SnAlScZnN4 (space group Pm, #6) by PET-OMat-S (machine-learned potential) => volume 13.2 A^3/atom